Computed values

Formula	Case	Method	Result
gas-phase protolysis Pt(MeCp)(CH3)3 + HCOOH → Pt(HCOO)(MeCp)(CH3)2 + CH4	-	ωB97X-D3(BJ)	d(Pt–O) of the new bond in the first product 2.04 angstrom; Mayer bond order of the new Pt-O bond in the first product 0.64; first product's Hirshfeld charge on platinum 0.55 e; distance between the newly bonded H and C atoms in the second product 1.10 angstrom; Mayer bond order of the second product's new hydrogen–carbon bond 1.00
gas-phase protolysis Pt(CH3)2(cod) + HCOOH → Pt(HCOO)(CH3)(cod) + CH4	cod: 1,5-cyclooctadiene	ωB97X-D3(BJ)	d(Pt–O) of the new bond in the first product 2.06 angstrom; Mayer bond order of the new Pt-O bond in the first product 0.59; first product's Hirshfeld charge on platinum 0.46 e; distance between the newly bonded H and C atoms in the second product 1.10 angstrom; Mayer bond order of the second product's new hydrogen–carbon bond 1.00
gaseous PtO	-	PBE0-D3(BJ)	Pt-O bond length (central atom to ligand) 1.71 angstrom; IAO charge on the central Pt 0.38 e; Bader charge of the central Pt atom 0.45 e